Simulation summary

r2SCAN+D3(BJ) predicts that C18H12IN3O3 in P-1 has a formation energy per atom of -0.12 eV/atom.
GGA-PBEsol predicts that Sc5CoGa4 in P4/mmm (-3% biaxial strain in the (001) plane, other dimensions held) has a density of states N(E) averaged over approximately EF ± 0.2 eV of 0.426 states/eV per atom, a spin polarization near the Fermi level of 1.74 %, a largest single-site spin moment (m_max) of 0.689 μ_B, a MAE per atom (> 0 for easy axis) of 0.000 meV per atom, a magneto-crystalline anisotropy energy (MAE) per volume (positive values favour an easy axis) of -0.004 MJ/m³ and an orbital part of the moment on the most strongly magnetic element of 0.030 μ_B.